Simulation summary

PbFCl-type barium fluoroiodide, (0 0 1) face by r2SCAN+rVV10 -> IP 6.98 eV
Ra5Nb4O15 (space group P-3m1, no. 164), (0001) face by r2SCAN+rVV10 -> IP 4.91 eV
CuV(PO4)2 (space group P21/m, no. 11), (0 1 0) face by r2SCAN+U+rVV10 -> IP 7.61 eV
thallium tungstate (Tl2WO4) (space group P-3m1, no. 164), (0001) face by r2SCAN meta-GGA -> IP 5.77 eV